DFT results

Calculations on diamond(111) with a Ni2Si overlayer with DFT-r2SCAN yield an energy per unit interface area of 3.46 J/m^2.
Calculations on monolayer HfS2 on Rh(111) with r²SCAN+rVV10 with HSE06 band edges (remark: the sheet didn't stay whole; this method failed a lab check: a barrier's change between two contacts, against spectra) yield an n-type Schottky barrier height of 0.859 eV and a p-type Schottky barrier height of 1.194 eV.
Calculations on GaAs(001) with a Ca5Au3 overlayer with r²SCAN with HSE06 band edges (remark: this method failed its lab check) yield an n-type Schottky barrier height of 0.38 eV and a p-type Schottky barrier height of 0.85 eV.
With r²SCAN+rVV10 with HSE06 band edges, we obtain for Cmcm Hf3AlN(001) on R-3m CdCl2(0001) (remark: this method failed a lab check: a barrier's change between two metals on one substrate) an n-type Schottky barrier height of 0.70 eV and a p-type Schottky barrier height of 4.16 eV.